compound & space group & functional & result \\
\hline
TiPd6Cu & P4/mmm & r²SCAN & volume 14.5 Å³/atom \\
CoRh$_{2}$Y$_{6}$ & P2$_{1}$/c, no. 14 & r²SCAN & Y 4d orbital occupancy per atom 2.0; occupied Y 4d band centre relative to E$_{F}$ -1.84 eV; Co 3d orbital occupancy per atom 8.0; occupied Co 3d band centre relative to E$_{F}$ -1.72 eV; Rh 4d orbital occupancy per atom 8.5; occupied Rh 4d band centre relative to E$_{F}$ -2.57 eV \\
C10H18O4Pb & P-1 & r2SCAN+rVV10 & energy above the convex hull 60 meV atom⁻¹; energy of cohesion 4.48 eV per atom; D$_{calc}$ 2.35 g/cm3; spin-orbit-corrected formation energy per atom -0.419 eV per atom \\
zircon-type thulium orthovanadate & - & r²SCAN & main component V$_{zz}$ of the EFG tensor at V -4.05 ×10²¹ V/m²; V quadrupolar asymmetry parameter η$_{Q}$ 0.00; absolute value of eQV_zz/h at the vanadium nucleus 5.10 MHz; highest zero-field quadrupole resonance frequency of the V nuclei 1.09 MHz; main component V$_{zz}$ of the EFG tensor at O 1.94 ×10²¹ V/m²; O quadrupolar asymmetry parameter η$_{Q}$ 0.78 \\